vapor-phase protolysis MoO₂I₂ + HN(CH₃)₂ -> MoO₂(N(CH₃)₂)I + HI by ωB97X-D3(BJ) → molar activation entropy from infinitely separated reactants along the singlet reaction path at 1 bar and 298 K -161.4 J/(mol K), ΔZPE‡ (singlet, relative to separated reactants) -11.1 kJ/mol
gas-phase formation of Sn(OH)₂Cl₂ and HCl from Sn(OH)Cl₃ and H₂O by protonolysis by ωB97X-D3(BJ) → molar activation entropy from infinitely separated reactants along the singlet reaction path at 1 bar and 298 K -160.1 J/(mol K), ΔZPE‡ (singlet, relative to separated reactants) -2.3 kJ/mol
gas-phase protolysis MoH2(EtCp)2 + HI → MoH2(EtCp)I + EtCpH, EtCpH: 1-ethylcyclopentadiene by ωB97X-D3(BJ) → molar activation entropy from infinitely separated reactants along the singlet reaction path at 1 bar and 298 K -154.3 J/(mol K), ΔZPE‡ (singlet, relative to separated reactants) 0.7 kJ/mol
formation of [RhH(acac)Br] from [Rh(acac)] and HBr by gas-phase oxidative addition, acac: acetylacetonate by ωB97X-D3(BJ) (remark: a ground state's spin is unsure) → ΔS‡(298 K, 1 bar) from separated reactants on the triplet surface -115.5 J/(mol K), zero-point correction to the triplet barrier height measured from the separated reactants 0.3 kJ/mol
gas-phase oxidative addition Ir(hfac)(CO)2 + N2H4 → Ir(hfac)(NH2)2(CO)2, hfac: hexafluoroacetylacetonate by ωB97X-D3(BJ) (remark: spin-contaminated) → molar activation entropy from infinitely separated reactants along the singlet reaction path at 1 bar and 298 K -164.3 J/(mol K), ΔZPE‡ (singlet, relative to separated reactants) -5.5 kJ/mol
the gas-phase protolysis Ir(CH2CHCHCH2)Cp + HCl → Ir(CH2CHCHCH2)Cl + CpH by ωB97X-D3(BJ) → molar activation entropy from infinitely separated reactants along the singlet reaction path at 1 bar and 298 K -132.5 J/(mol K), ΔZPE‡ (singlet, relative to separated reactants) -4.9 kJ/mol
the gas-phase protolysis WOF4 + CH3SH → WO(CH3S)F3 + HF by ωB97X-D3(BJ) → molar activation entropy from infinitely separated reactants along the singlet reaction path at 1 bar and 298 K -162.1 J/(mol K), ΔZPE‡ (singlet, relative to separated reactants) -2.0 kJ/mol
the gas-phase abstraction Cu(acac)2 + NH2 → Cu(CH3C(O)CHC(CH2)O)(acac) + NH3, acac: acetylacetonate by ωB97X-D3(BJ) → ΔS‡(298 K, 1 bar) from separated reactants on the triplet surface -135.6 J/(mol K), zero-point correction to the triplet barrier height measured from the separated reactants -0.9 kJ/mol
bimolecular oxidative-addition reaction between RuH₂(PF₃)₃(g) and CH₃CH₂I(g) producing RuH₂(C₂H₅)I(PF₃)₃(g) by ωB97X-D3(BJ) → molar activation entropy from infinitely separated reactants along the singlet reaction path at 1 bar and 298 K -199.4 J/(mol K), ΔZPE‡ (singlet, relative to separated reactants) 1.7 kJ/mol
the gas-phase reaction MoCl5 + SiH3OH → Mo(OSiH3)Cl4 + HCl, second reactant: a molecular model of a lone silanol, in its smallest model; surface modeled: silica by ωB97X-D3(BJ) → activation entropy at 298 K and 1 bar relative to the separated reactants on the doublet surface -178.8 J/(mol K), zero-point energy of the doublet transition state relative to the separated reactants -7.2 kJ/mol
gas-phase protolysis MgCp2 + HI → MgCpI + CpH by ωB97X-D3(BJ) → molar activation entropy from infinitely separated reactants along the singlet reaction path at 1 bar and 298 K -128.9 J/(mol K), ΔZPE‡ (singlet, relative to separated reactants) -1.1 kJ/mol
gas-phase protolysis SiH(N(CH3)2)(OCH3)2 + CH3OH → Si(N(CH3)2)(OCH3)3 + H2 by ωB97X-D3(BJ) → molar activation entropy from infinitely separated reactants along the singlet reaction path at 1 bar and 298 K -182.3 J/(mol K), ΔZPE‡ (singlet, relative to separated reactants) -4.3 kJ/mol